rev-vdW-DF2 predicts that the cyclo[CCHCHCHCHCH](a) → CHCHCHCHCCH(a) step on a TiN(100) slab with mixed N–Ti termination (remark: not checked against measurements) has a surface reaction energy ΔE, each adsorbate in its own cell of 2.03 eV.
optB88-vdW//r²SCAN+rVV10 gives the reaction O-H* + Hf(NMe2)4 → O-Hf(NMe2)3* + HNMe2 (Hf(NMe2)4 = tetrakis(dimethylamido)hafnium) at a full inhibitor layer of trimethoxy(phenyl)silane (bound by SiPh(OMe)3 + H* → SiC8H11O2* + CH4O; 2.1 per nm²), less one molecule per cell, on amorphous SiO2 surface with an OH density of 4.1 nm⁻² (simulation cell cross-section 1.45 nm²) (remark: not checked against measurements; one patch of a glass that a learned potential made; the reference layer relaxed to a lower form; the slab has a lower form) a reaction energy from the separated reactants to the adsorbed products of -2.46 eV and an overall reaction energy, separated reactants to separated products of -1.74 eV.
RPBE//rev-vdW-DF2 predicts that scission of surface-bound CHCHO into surface-bound HCO and CH on Ir(111) (remark: not checked against measurements) has a surface reaction energy ΔE, each adsorbate in its own cell of -0.40 eV.
optB88-vdW//rev-vdW-DF2 gives the reaction (CH3)3CN* + O* → CH3C(CH2)(CH3)N* + OH* on Mo(111) (remark: not checked against measurements) a surface reaction energy ΔE, each adsorbate in its own cell of 0.49 eV.
rev-vdW-DF2 gives the reaction CH3CH* → CH2CH* + H* on W(110) (remark: not checked against measurements) a surface reaction energy ΔE, each adsorbate in its own cell of -0.81 eV.
RPBE//rev-vdW-DF2 predicts that surface decomposition of SiCl2I* to SiCl2* + I* on the Si termination of Mo3Si(110) (remark: not checked against measurements) has a surface reaction energy ΔE, each adsorbate in its own cell of -0.05 eV.
optB88-vdW//rev-vdW-DF2 gives the reaction Ru(CH3CH)Cp(CO)2* → RuCp(CO)2* + CH3CH* on Ru(0001) (remark: this method puts whole depositions too far uphill) a surface reaction energy ΔE, each adsorbate in its own cell of -0.92 eV.
r²SCAN+rVV10 gives the reaction Si-O + HF → Si-F + H-O of one molecule with one Si-O bond in Si2N2O in non-crystalline form (for one 1.63 Å Si–O bond selected for low transition-state energy, attacked Si coordinated by 3 O and 1 N, leaving O by 2 Si, Si–O–Si angle 122°) (remark: this method missed its lab check on reaction energies; a learned potential made the glass; the attacked bond doesn't fully break) a reaction energy ΔE referenced to the isolated molecule and the bare glass, negative if favorable of -0.76 eV.
HSE06-D3(BJ)//r²SCAN+rVV10 with a ωB97M-V cluster correction predicts that the etch step H(g) → H (on the site's own Si), with the surface's Ge-Si (the named bond) parted (the first reaction of H• near the Si-Ge back bond of (*Ge)(*Si)(*SiH)SiH; Ge in place of one of the site's Si neighbours) on mono-H-terminated Si(100)-(2×1) (one H bonded to each dimer atom) (1.18 nm^2 surface supercell) (remark: not checked against measurements) has a reaction energy ΔEr from the isolated reactants to the product of -1.14 eV.
RPBE//rev-vdW-DF2 gives surface decomposition of CH3NH2* to CH3NH* + H* on the Al termination of Al3Ta(110) (remark: not checked against measurements) a surface reaction energy ΔE, each adsorbate in its own cell of -0.07 eV.
optB88-vdW//rev-vdW-DF2 predicts that the reaction AlH(MeCp)* → AlH* + (MeCp)* on Al/Sc-terminated Al3Sc(111) (remark: this method puts whole depositions too far uphill) has a surface reaction energy ΔE, each adsorbate in its own cell of -0.35 eV.
HSE06-D3(BJ)//r²SCAN+rVV10 predicts that the etch step (*Si)2(*SiH)GeH + H(g) → (*Si)(*SiH)GeH2 + *Si• (H• breaking the Ge-Si back bond, from the Ge side) on H-terminated Si0.5Ge0.5(100)-(2×1) surface with one H per dimer atom (one Ge at the site coordinated before the step to H at 1.54 Å and Si at 2.40, 2.41 and 2.44 Å, 1.22 nm² simulation cell) (remark: not checked against measurements; one random arrangement of the alloy) has a reaction energy ΔEr from the isolated reactants to the product of -0.82 eV.